Calculated properties

r2SCAN meta-GGA gives an Ag atom inserted into amorphous Ru50Zr50 (initially placed in the largest voids and relaxed, averaged over sites) (remark: a learned potential made the glass) a q_Bader(Ag) at the energy minimum of -0.94 e, a Bader volume of Ag at rest of 21.0 Å3, a magnetic moment of Ag at rest of 0 μB and a nearest-neighbor distance of Ag in the relaxed structure of 2.69 angstrom.
r2SCAN meta-GGA gives Ag migration by the interstitial mechanism in W2N (I41/amd) a Bader charge of Ag in the lowest-energy configuration of -0.60 e, a local magnetic moment on Ag in the most stable configuration of 0 μB, a relaxation volume in the lowest-energy state of 26.5 Å3, a shortest Ag-W distance in the lowest-energy state of 2.38 angstrom and a shortest Ag-N distance in the lowest-energy state of 2.75 angstrom.